Calculated properties

hybrid DFT (HSE06) run on N on O's site in amorphous In-Ga-Zn oxide (In:Ga:Zn = 2:1:2), at an O site originally bonded to Ga at 1.82 Å, Ga at 1.85 Å, Zn at 1.98 Å, Fermi level at the conduction band minimum, against ½N2 and ½O2 (remark: a learned potential made the glass; not checked against measurements, and a related check on crystals missed; one site in one model) finished: E_f (q = +1) = 5.28 eV, E_f (q = -1) = 3.98 eV